First-principles data

## ScCoSn3 in Cmmm
r2SCAN meta-GGA results
Sc 3d orbital occupancy per atom: 1.8
DOS-weighted average of E − EF over occupied Sc 3d states: -1.61 eV
Co 3d orbital occupancy per atom: 8.1
DOS-weighted average of E − EF over occupied Co 3d states: -1.44 eV
Sn 5s orbital occupancy per atom: 1.4
DOS-weighted average of E − EF over occupied Sn 5s states: -7.77 eV

## Cu3PO4 in I-42m
r2SCAN meta-GGA results
CIELAB lightness L*: 42
redness (a*): 0.00
yellowness (b*): 0.00
CIELAB chroma: 0.00